Calculated properties

In the lab, ScCl3 (R-3) shows a formation enthalpy of -925.1 kJ/mol (298 K). At the optB88-vdW//rev-vdW-DF2 level, ScCl3 [R-3] (remark: not checked against measurements; has imaginary modes) shows a formation energy of -2.41 eV per atom.

According to r²SCAN, the oxygen-oxygen pair (Oᵢ–Oᵢ) in β-trisilicon tetranitride [P6₃/m, No. 176] (charge state -2, at the N site coordinated by 3 Si at 1.73–1.74 Å) has a Bader charge of N (one atom 1.4 Å from the defect's centre) of -1.45 e, a Bader charge of Si (mean over 2 atoms 1.7 Å from the defect's centre) of 3.10 e, a Bader charge of Si (one atom 1.8 Å from the defect's centre) of 3.13 e, a Bader charge of N (one atom 2.9 Å from the defect's centre, the 3rd highest in value of 3 sorts there) of -2.33 e, a Bader charge of N (one atom 2.9 Å from the defect's centre, the 2nd highest in value of 3 sorts there) of -2.27 e and a Bader charge of N (one atom 2.9 Å from the defect's centre, the highest in value of 3 sorts there) of -1.60 e.

At the a collision-limit estimate on ωB97M-V//PBE0-D3(BJ) level, the gas-phase reaction GeCl3(StBu) → GeCl3 + StBu (remark: not checked against measurements) shows a log10 of an upper bound on the high-pressure rate constant in s⁻¹ (200 °C) of -13.2, a log10 of an upper bound on the high-pressure rate constant in s⁻¹ (300 °C) of -7.5 and a log10 of an upper bound on the high-pressure rate constant in s⁻¹ (400 °C) of -3.5.

At the HSE06 on r²SCAN geometries level, a Zn atom (bonded to 4 O at 1.90 to 2.17 Å) in amorphous In-Ga-Zn oxide (In:Ga:Zn = 1:3:2) (defect-free, quenched sample 3) (remark: such values missed their lab check; a learned potential made the glass; the sign means little, as η is near 1) shows a quadrupole coupling C_Q of ⁶⁷Zn of -24.2 MHz.

At the HSE level, oxygen on the fluorine site in α-aluminium trifluoride (remark: not checked against measurements) shows a highest stable charge of 1 e and a lowest stable charge of -1 e.

According to r²SCAN, the recoil ejection of Cl from the surface of initially adsorbate-free W(110) slab with Cl added at an areal density of 3.5 nm⁻² (0.85 nm² slab at 0 K, outermost Cl launched along the outward normal, 3 bonds to substrate W) (remark: this method missed its lab check on differences between elements' cohesive energies) has a frozen-atom removal energy (to take neutral Cl far away with every atom frozen) of 4.28 eV.

According to ωB97M-V//ωB97X-D3(BJ), gaseous MoF5⁻ (anion of: molybdenum pentafluoride) has a ground-state spin multiplicity of 3.

According to HISS, magnesium on the hafnium site in baddeleyite-type hafnium(IV) oxide (N↑ − N↓ equivalent to 2 μB at q = +2 and 1 μB at q = +1) (remark: the same atoms are lower as another defect) has a mass-weighted displacement ΔQ between the charge states (+2/+1) of 3.59 amu^½ Å and a largest displacement of an atom between the charge states (+2/+1) of 0.16 Å.

At the HSEsol level, the lithium-zinc pair (Li_Zn–Zn_Ga) in indium gallium zinc oxide [P2/m, No. 10] (chemically ordered cations, lowest-energy relaxed structure in each charge state) (remark: the supercell may bias an open shell's anisotropy; not checked against measurements) shows a lowest principal value of the elastic dipole (positive if it expands the crystal) (charge -1, Fermi level at the valence band top) of -0.5 eV, a middle principal value of the elastic dipole (positive if it expands the crystal) (charge -1, Fermi level at the valence band top) of 2.1 eV and a highest principal value of the elastic dipole (positive if it expands the crystal) (charge -1, Fermi level at the valence band top) of 2.5 eV.

According to GGA-PBEsol, nickel on the ruthenium site in ruthenium monosilicide [Pm3̄m, No. 221] (remark: not checked against measurements) has a formation energy relative to that of Ni's most stable site (extreme Ru-rich limit, where a native defect costs no energy) of 0.66 eV, a formation energy relative to that of Ni's most stable site (extreme Si-rich limit, where a native defect costs no energy) of 0.00 eV and a formation energy relative to that of Ni's most stable site (chemical potentials midway between their two extremes) of 0.00 eV.

At the r²SCAN ΔSCF on HSE06 geometries level, a Hf atom (bonded to 6 O at 1.95 to 2.36 Å and 1 F at 2.09 Å; bonded to the added F; 1.4 Å into the amorphous HfO2 from the interface) at an O vacancy with added F (charge -1; 1.6 Å into the amorphous HfO2 from the interface) in a stack of HfO₂ on SiO₂ (both amorphous) (remark: atoms' shifts narrowly missed their lab check; one small model of the interface; includes a wider rearrangement of the stack; atoms move off their sites; the frozen core made Hf's shifts 21% too large in test molecules) shows a core-level Hf 4f binding-energy shift (relative to the same atom without the defect) of 0.03 eV.

According to DD-r²SCAN, C on Si's site next to interstitial H in alpha-quartz SiO2 [P3221] (in its lowest form at each charge) (remark: not checked against measurements) has a relaxation volume (charge -1, Fermi level at the valence band top) of -2.0 Å³, a relaxation volume (charge -1, Fermi level at the conduction band bottom) of -22.7 Å³, a slope of the formation energy with tensile biaxial strain in the (001) plane (charge -1, Fermi level at the valence band top) of 23 meV/%, a slope of the formation energy with tensile strain under uniaxial stress along [100] (charge -1, Fermi level at the valence band top, minimum over orientations) of -21 meV/% and a slope of the formation energy with tensile strain under uniaxial stress along [100] (charge -1, Fermi level at the valence band top, maximum over orientations) of 41 meV/%.

At the r²SCAN level, cobalt-doped Hf₀.₅Zr₀.₅O₂ in the polar Pca2_1 phase, Co on 6.25% of cation sites with compensating V_O on 3.12% of O sites (zero pressure, one Hf₁₅Zr₁₅Co₂O₆₂ SQS) (remark: not checked against measurements) shows a lattice constant a of 5.240 Å, a lattice constant b of 5.053 Å and a lattice constant c of 5.091 Å.

According to r²SCAN-D4/SMD//B3LYP-D4 with 12 explicit outer waters, Cl⁻ coordination to the [GaCl₂(H₂O)₄]⁺ cation in water, giving neutral [GaCl₃(H₂O)] with loss of 3 H₂O (remark: the same calculation in ωB97M-V/SMD missed its lab check; the method's mean absolute error on like measurements is 1.9 log units) has a log10 of the binding constant at 25 °C of -2.3.

At the r²SCAN level, an O atom (bonded to 3 In and 1 Ga; 2.46 Å from the defect) at interstitial H (charge -1; as a hydroxyl; nearest metals Zn at 2.3 Å, Ga at 2.5 Å, In at 2.7 Å, In at 2.7 Å and In at 2.7 Å) in amorphous In-Ga-Zn oxide (In:Ga:Zn = 3:2:1) (remark: such values missed their lab check; a learned potential made the glass; it may ionize in a larger cell; metals trap two of the electrons, and in HSE06 such forms are almost never as stable as charge +1; includes a lasting rearrangement of the glass) shows a quadrupole coupling C_Q of ¹⁷O of -3.04 MHz and a field-gradient asymmetry η of 0.52.

According to scalar-relativistic CCSD(T), the bromine–lutetium neutral-atom pair in isolation (lowest state found, head-on (180° c.m. scattering), c.m. energies) (remark: not checked against measurements; less sure, as one determinant describes the pair poorly) has a distance of closest approach (at 100 eV) of 1.162 Å.